First-principles data

1. Nb3Al2Mo4 (P-3m1): r²SCAN V/N 16.4 A^3/atom